{"compound": "SiMe4 adsorbed on Si0.5Ge0.5(100), with OH on each dimer's Si and H on its Ge, on alternate sides of the row", "system": "molecular adsorbate, areal density 0.82 nm⁻²", "method": "rev-vdW-DF2//r²SCAN+rVV10", "remark": "not checked against measurements; one random arrangement of the alloy", "adsorption energy (negative if bound) [eV]": -0.38}
{"compound": "SiH3Cl on Ru/Si-terminated RuSi(110) (CsCl type) with 7.2 Cl/nm² precoverage", "system": "surface cell area 0.97 nm²", "method": "rev-vdW-DF2", "remark": "this method missed its lab check on clean surfaces; the layer rearranges into a higher form than its reference, and a lower one may exist", "adsorption energy (negative if bound) [eV]": -0.88}
{"compound": "RuCp2 adsorbed on Ru(10-15) precovered with 1.8 (Cp) per nm²", "system": "surface cell area 1.69 nm²", "method": "rev-vdW-DF2", "remark": "this method missed its lab check on clean surfaces; an adsorbate's ring lies on the surface, and has nearly left its metal", "adsorption energy (negative if bound) [eV]": -2.59}
{"compound": "CO adsorbate on Cl-modified α-cristobalite SiO2(101) (Cl: 4.9 nm⁻²)", "system": "molecular adsorbate, areal density 0.61 nm⁻²", "method": "HSE06-D3//r²SCAN+rVV10", "remark": "not checked against measurements", "adsorption energy (negative if bound) [eV]": -0.17}
{"compound": "IrF6 adsorbed on the mixed aluminum/iridium-terminated (110) face of IrAl already covered with 9.8 fluorine atoms per square nanometer", "system": "surface cell area 1.02 nm²", "method": "rev-vdW-DF2", "remark": "this method missed its lab check on clean surfaces; the surface itself rearranges; an adsorbed state may be short-lived; it may split as it lands; the layer has a lower arrangement that the search missed; the search may have missed a lower arrangement of the layer; may include a further rebuilding of the surface", "adsorption energy (negative if bound) [eV]": -4.72}
{"compound": "O2* on Al/Cu-terminated η2-CuAl(001), Miller indices in the b < c < a setting", "method": "RPBE//rev-vdW-DF2", "remark": "the same calculation in rev-vdW-DF2 missed its lab check; some starts fell apart, so it may be short-lived", "adsorption energy (negative if bound) [eV]": -2.81, "formation energy (against H2O(g) and H2(g)) [eV]": 1.91}
{"compound": "CH3CHCHC(CH3)O adspecies on the Al termination of Ni2Al3(10-11)", "method": "rev-vdW-DF2", "remark": "this method missed its lab check", "adsorption energy (negative if bound) [eV]": -3.18, "formation energy (against CH4(g), H2O(g) and H2(g)) [eV]": 2.22}
{"compound": "NiCp2 adsorbed on bare monoclinic HfO2(-111)", "system": "molecular adsorbate, areal density 0.76 nm⁻²", "method": "r²SCAN+rVV10", "remark": "not checked against measurements", "adsorption energy (negative if bound) [eV]": -1.05}
{"compound": "SiH3N(CH3)2(ads) on Mo3Si(110) (Si-term., 3.7 N(CH3)2/nm² preadsorbed)", "system": "surface cell area 1.35 nm²", "method": "r²SCAN+rVV10//rev-vdW-DF2", "remark": "the same calculation in rev-vdW-DF2 missed its lab check on clean surfaces; the layer rearranges into a higher form than its reference, and a lower one may exist; the search may have missed a lower arrangement of the layer", "adsorption energy (negative if bound) [eV]": -1.54, "change in adsorption energy from the clean surface (positive if weaker) [eV]": 0.92}
{"compound": "SiH3CH3 adsorbed on Si-terminated CoSi2(111) with 3.4 EtCp groups per nm² adsorbed beforehand", "system": "surface cell area 1.49 nm²", "method": "r²SCAN+rVV10//rev-vdW-DF2", "remark": "the same calculation in rev-vdW-DF2 missed its lab check on clean surfaces; the layer has a lower arrangement that the search missed", "adsorption energy (negative if bound) [eV]": -0.32}
{"compound": "AlEt3 adsorbed on bare bixbyite Y2O3(111)", "system": "coverage 0.52 per nm², intact", "method": "RPBE-D3//r²SCAN+rVV10", "remark": "not checked against measurements; counts from the monomer, though the vapour can be largely dimers", "adsorption energy (negative if bound) [eV]": -2.81}
{"compound": "Al(C2H5)3 adsorbed on Al-terminated RuAl(100) precovered with 2.5 Me-amd per nm²", "system": "1.61 nm² cell, Me-amd: N,N'-dimethylacetamidinate", "method": "rev-vdW-DF2", "remark": "this method missed its lab check on clean surfaces", "adsorption energy (negative if bound) [eV]": -0.98}
{"compound": "SiH2Cl2 adsorbed on the Si-terminated (112) surface of tetragonal WSi2 precovered with Si at 14.5 nm⁻²", "system": "surface cell area 1.24 nm²", "method": "r²SCAN+rVV10//rev-vdW-DF2", "remark": "the same calculation in rev-vdW-DF2 missed its lab check on clean surfaces; the surface itself rearranges; the layer rearranges into a lower form than its reference; an adsorbed state may be short-lived; the search may have missed a lower arrangement of the layer", "adsorption energy (negative if bound) [eV]": -0.61, "change in adsorption energy from the clean surface (positive if weaker) [eV]": -0.22}
{"compound": "OH adsorbed on fluorinated rutile GeO2(110), with 5.6 terminal F and 5.6 bridging F per nm²", "system": "coverage 0.93 per nm², intact", "method": "rev-vdW-DF2//r²SCAN+rVV10", "remark": "not checked against measurements; depends on the slab's thickness", "adsorption energy (negative if bound) [eV]": -0.26}
{"compound": "NH2 adsorbed on bare InAs(110)", "system": "coverage 0.64 per nm², intact", "method": "ωB97M-V//r²SCAN+rVV10", "remark": "the same calculation in r2SCAN+rVV10 missed its lab check", "adsorption energy (negative if bound) [eV]": -1.46}
{"compound": "CH3OH on Rh(111) with 11.9 preadsorbed O atoms per nm²", "system": "surface cell area 1.01 nm²", "method": "r²SCAN+rVV10//rev-vdW-DF2", "remark": "the same calculation in rev-vdW-DF2 missed its lab check on clean surfaces; the slab's lower magnetic state isn't used", "adsorption energy (negative if bound) [eV]": -1.03, "change in adsorption energy from the clean surface (positive if weaker) [eV]": -0.21}